DFT results

Compound  Symmetry  Functional  Remark  ΔEf [eV/atom]
Ag2InLa  No. 225  WC  -  -0.4
AuCaSi  No. 187  GGA-PBEsol  doubtful: it relaxed to a cell whose proportions differ from the given one's by over 8%  -0.7
SrAgPtSi2  I-4m2  GGA-PBEsol  -  -0.6
HfV3C4  Pm-3m  r2SCAN-L  -  -0.6
AlCu2Rh  No. 99  HSE  doubtful: it includes the strain energy of another functional's geometry  -0.5
Al6As5P  No. 21  PBEsol+D3  doubtful: it includes the strain energy of another functional's geometry  -0.4
LiSSeY  No. 35  GGA-PBEsol  -  -1.8
Se6SnTaTi  No. 156  rVV10  -  -0.7